GeC3O8 (C2) | mBJ | conduction-band effective mass 1.06 m_0
Cd6S5Se (P3m1) | DFT (PBEsol) | conduction-band effective mass 0.10 m_0
PbSiO$_4$ (No. 20) | DFT (PBE) | conduction-band effective mass 0.80 m_0
CdGeO$_3$ (No. 167), -2% isotropic strain within the (0001) plane | WC | conduction-band effective mass 0.19 m_0